{"formula": "tetragonal La2O4Zn", "sg": "P4/nmm", "xc": "r²SCAN", "formation energy per atom [eV per atom]": -3.1}
{"formula": "Ti3Fe2Rh3Sn3", "sg": "Imm2", "xc": "r²SCAN", "formation energy per atom [eV per atom]": -0.5}
{"formula": "orthorhombic B3CoNi2", "sg": "Cmcm", "xc": "r²SCAN", "formation energy per atom [eV per atom]": -0.3}
{"formula": "tetragonal Pt4Si", "sg": "P4/nmm", "xc": "r²SCAN", "formation energy per atom [eV per atom]": -0.5}
{"formula": "monoclinic Al5MgNi", "sg": "P2/m", "xc": "r²SCAN", "formation energy per atom [eV per atom]": -0.2}
{"formula": "MnF", "sg": "P-4m2", "xc": "r2SCAN+U+rVV10", "formation energy per atom [eV per atom]": -1.5}
{"formula": "cubic SiTc", "sg": "P2_13", "xc": "revTPSS", "formation energy per atom [eV per atom]": -0.6}
{"formula": "SrTcO3", "sg": "C2/m", "xc": "r²SCAN", "formation energy per atom [eV per atom]": -2.3}